Calculated properties

* a-Ga-Zn-O (cation ratio Ga:Zn = 5:1), Ga atom (bonded to 4 O; 2.52 Å from the defect) at an O vacancy with one H 2.8 Å away (charge -1; as H on metal; the missing O was bonded to 3 Ga; the metals nearest to the vacant site are Ga at 1.5 Å, Ga at 1.6 Å, Ga at 2.3 Å, Ga at 2.9 Å and Ga at 3.1 Å): LAK on r2SCAN geometries (remark: such values missed their lab check; a learned potential made the glass; metals trap two of the electrons) NQCC C_Q for Ga-71 -11.3 MHz
* amorphous Ga-Zn oxide (Ga:Zn = 1:1), Ga atom (neighbours O at 1.83, 1.84, 1.88 and 1.95 Å; nearest metal Zn at 3.08 Å; 2.71 Å from the defect) at an O vacancy (charge +2; the missing O was bonded to 2 Ga and 1 Zn; nearest metals Ga at 1.9 Å, Zn at 2.0 Å, Ga at 2.7 Å, Ga at 3.3 Å and Zn at 3.4 Å): r2SCAN (remark: such values missed their lab check; a learned potential made the glass) NQCC C_Q for Ga-71 20.1 MHz, quadrupole asymmetry parameter η 0.64
* a-InGaZnO (In:Ga:Zn = 1:3:6), Ga atom (bonded to 4 O at 1.82 to 1.94 Å), defect-free, melt-quenched sample 7: HSE06 on r2SCAN geometries (remark: such values missed their lab check; a learned potential made the glass) NQCC C_Q for Ga-71 20.2 MHz
* a-InGaZnO (In:Ga:Zn = 2:3:1), Ga atom (bonded to 4 O; 3.52 Å from the defect) at an O vacancy holding one H (charge +1; as H on metal; the missing O was bonded to 2 In and 2 Ga; nearest metals Ga at 1.9 Å, Ga at 2.4 Å, In at 2.4 Å, In at 2.8 Å and In at 3.4 Å): HSE06 on r2SCAN geometries (remark: such values missed their lab check; a learned potential made the glass) NQCC C_Q for Ga-71 -31.8 MHz
* amorphous In-Ga oxide (In:Ga = 1:5), Ga atom (bonded to 5 O; 3.46 Å from the defect) at an O vacancy holding one H (charge -1; as H on metal; the missing O was bonded to 1 In and 2 Ga; nearest metals Ga at 1.6 Å, Ga at 2.0 Å, In at 2.2 Å, Ga at 3.3 Å and Ga at 3.3 Å): r2SCAN (remark: such values missed their lab check; a learned potential made the glass; metals trap two of the electrons, and in HSE06 such forms are almost never as stable as charge +1) NQCC C_Q for Ga-71 -12.7 MHz, quadrupole asymmetry parameter η 0.48
* a-In-Ga-O (cation ratio In:Ga = 1:2), Ga atom (neighbours O at 1.92, 1.94, 2.00 and 2.01 Å; H at 1.56 Å; nearest metal Ga at 2.89 Å; 1.56 Å from the defect) at interstitial H (charge -1; as H on metal; nearest metals Ga at 1.6 Å, In at 2.5 Å, Ga at 2.7 Å, Ga at 2.8 Å and In at 3.5 Å): HSE06 on r2SCAN geometries (remark: such values missed their lab check; a learned potential made the glass; usually not the lowest form at this charge; includes a lasting rearrangement of the glass) NQCC C_Q for Ga-71 -13.5 MHz, quadrupole asymmetry parameter η 0.61
* amorphous In-Ga-Zn oxide (In:Ga:Zn = 1:2:1), Ga atom (bonded to 4 O at 1.82 to 1.88 Å) (the higher in coupling of 2 such), defect-free, quenched sample 8: HSE06 on r2SCAN geometries (remark: such values missed their lab check; a learned potential made the glass) NQCC C_Q for Ga-71 21.5 MHz
* a-InGaZnO (In:Ga:Zn = 1:4:1), Ga atom (bonded to 4 O; 3.03 Å from the defect) at an O vacancy holding one H (charge +1; as H on metal; the missing O was bonded to 1 In and 2 Ga; nearest metals Ga at 2.0 Å, In at 2.1 Å, Ga at 2.2 Å, Ga at 3.1 Å and In at 3.6 Å): HSE06 on r2SCAN geometries (remark: such values missed their lab check; a learned potential made the glass; the sign means little, as η is near 1) NQCC C_Q for Ga-71 -14.7 MHz
* Ga2O3 with an amorphous structure, Ga atom (bonded to 5 O; to 4 O without the defect; 3.89 Å from the defect) at an O vacancy (charge +2; the missing O was bonded to 3 Ga; nearest metals Ga at 2.4 Å, Ga at 2.7 Å, Ga at 2.8 Å, Ga at 3.0 Å and Ga at 3.0 Å): r2SCAN (remark: such values missed their lab check; a learned potential made the glass) NQCC C_Q for Ga-71 14.5 MHz, quadrupole asymmetry parameter η 0.58
* a-Ga-Zn-O (cation ratio Ga:Zn = 1:5), Ga atom (bonded to 4 O; 3.22 Å from the defect) at an O vacancy (charge 0; the missing O was bonded to 4 Zn; nearest metals Zn at 1.6 Å, Zn at 1.7 Å, Zn at 1.9 Å, Zn at 2.4 Å and Zn at 3.1 Å): r2SCAN (remark: such values missed their lab check; a learned potential made the glass) NQCC C_Q for Ga-71 11.2 MHz, quadrupole asymmetry parameter η 0.60
* a-Ga-Zn-O (cation ratio Ga:Zn = 2:1), Ga atom (bonded to 4 O; to 5 O without the defect; 2.37 Å from the defect) at an O vacancy (charge +2; the missing O was bonded to 3 Ga; nearest metals Ga at 2.3 Å, Ga at 2.4 Å, Ga at 2.7 Å, Zn at 2.9 Å and Ga at 3.1 Å): LAK on r2SCAN geometries (remark: such values missed their lab check; a learned potential made the glass; includes a lasting rearrangement of the glass) NQCC C_Q for Ga-71 13.5 MHz
* a-InGaZnO (In:Ga:Zn = 3:2:1), Ga atom (neighbours O at 1.98, 2.01, 2.03, 2.07 and 2.32 Å; H at 1.59 Å; nearest metal In at 3.20 Å; 1.59 Å from the defect) at interstitial H (charge -1; as H on metal; nearest metals Ga at 1.6 Å, Ga at 2.9 Å, In at 3.0 Å, Zn at 3.5 Å and Ga at 3.5 Å): r2SCAN (remark: such values missed their lab check; a learned potential made the glass; usually not the lowest form at this charge; the sign means little, as η is near 1) NQCC C_Q for Ga-71 -29.5 MHz, quadrupole asymmetry parameter η 0.96
* a-In-Ga-O (cation ratio In:Ga = 2:1), Ga atom (bonded to 5 O; to 4 O without the defect; 3.33 Å from the defect) at an O vacancy (charge +2; the missing O was bonded to 3 In; nearest metals In at 1.8 Å, In at 2.1 Å, In at 2.5 Å, In at 3.3 Å and Ga at 3.3 Å): r2SCAN (remark: such values missed their lab check; a learned potential made the glass; includes a lasting rearrangement of the glass) NQCC C_Q for Ga-71 -15.1 MHz, quadrupole asymmetry parameter η 0.69
* a-Ga-Zn-O (cation ratio Ga:Zn = 1:2), Ga atom (bonded to 4 O at 1.81 to 1.88 Å), defect-free, melt-quenched sample 7: HSE06 on r2SCAN geometries (remark: such values missed their lab check; a learned potential made the glass) NQCC C_Q for Ga-71 -14.9 MHz